First-principles data

rev-vdW-DF2//r2SCAN+rVV10 gives AlCl3 on mono-Br-terminated Si(100)-(2×1), both dimer atoms carrying one Br each (adsorbed as the whole molecule, 0.85 per square nanometre) (remark: not checked against measurements) an adsorption energy (against half a free Al2Cl6 molecule) of 0.17 eV.
HSE06-D3(BJ) on r2SCAN+rVV10 geometries gives an isolated HF molecule on defect-free, free-standing hexagonal bilayer SiO2 (remark: r2SCAN+rVV10 missed its lab check on the few such cases measured) an adsorption energy (in its physisorption well, negative if bound) of -0.151 eV and an energy relative to the free gas (in its well within the opening) of -0.23 eV.